DFT results

Q: What does r2SCAN+rVV10 with HSE06 band edges give for Cl replacing S (Cl<sub>S</sub>) in 1T-HfS<sub>2</sub> [P-3m1, trigonal] (defect formation energy minimized over growth conditions) (remark: further charges may be stable)?
A: The defect formation energy of the +1 charge state for E<sub>F</sub> at the valence band edge is -1.33 eV and the defect formation energy of the 0 charge state for E<sub>F</sub> at the valence band edge is 0.51 eV.

Q: What does r2SCAN with HSE06 band edges give for an As-on-S antisite (As<sub>S</sub>) in tetragonal Ga<sub>2</sub>CuAsS<sub>2</sub> [I-4m2, tetragonal] (defect formation energy minimized over growth conditions) (remark: further charges may be stable)?
A: The defect formation energy of the -1 charge state for E<sub>F</sub> at the valence band edge is 1.31 eV.